| Compound | Symmetry | Functional | Adsorption energy of Cl by RPBE [eV] | Adsorption energy of OH by RPBE [eV] | Adsorption energy of Cl less that of OH by RPBE [eV] |
|---|---|---|---|---|---|
| NiBe3Zn2(10-11) surface | #166 | RPBE | -1.64 | -1.36 | -0.29 |